DFT results

- C₆Ta₃TiV₂ in P3m1, neutral Ti-on-Ta antisite (site 1 of 3), 48-atom cell, from the pure elements: DFT-PBEsol formation energy -0.78 eV
- Ag₂BaS₃SeSn in P1, Cl on the Se site, 1 in 4: DFT-HSE06 energy of substitution 0.54 eV
- Al₂HfIr in Cmcm, Ni on the Ir site, 1 in 8: DFT-HSE06 energy of substitution 0.91 eV
- AgMg₃Y₃Zn₂(10-10) in P-62m, 19.4 Å film: SevenNet-l3i5 (machine-learned potential) surface formation energy 0.75 J/m²
- CoNi₃Pd₃(11-20) in R3m, 6.5 Å film: EAM (force field) surface formation energy 1.79 J/m²
- Pd₃PtSe₆Te₂ in P1: rev-vdW-DF2 DOS within ~0.4 eV of EF 0.426 states/eV per atom, alloy formation enthalpy from the C2/m parent compounds PtPd₃Te₈ and PtPd₃Se₈ 4.410 meV atom⁻¹
- ScZnGaO4 in R3m: B3LYP calculated largest spacing between adjacent energy levels near the Fermi level 4.521 eV, calculated ε(lowest unoccupied) − ε(highest occupied) 4.521 eV
- InPt₄Sr₂Zn₃ in P-4m2, neutral Sr vacancy, 30-atom cell: DFT-r2SCAN average outward movement of the atoms coordinating the defect site -0.024 Å, maximum host-atom displacement Δr_max 0.103 Å
- CdSnAsSb in Cc: PET-MAD-S 1.6+D3(BJ) (machine-learned potential) E_f -0.11 eV per atom
- SbSc₅Te₄ in I4/m, Se on the Te site, 1 in 12: DFT-r2SCAN a-axis length 9.268 Å, unit-cell edge length c 5.862 Å, average distance from the dopant site to its 6 nearest neighbors 2.687 Å, atomic volume change ΔΩ/Ω0 -1.373 %
- AsAuLa in P3m1, neutral C interstitial, 27-atom cell: MGGAC DOS within ~0.4 eV of EF 0.426 states/eV per atom
- Pd₅SeZn in P4/mmm, Cl on the Se site, 1 in 4: HISS DOS within ~0.4 eV of EF 0.212 states/eV per atom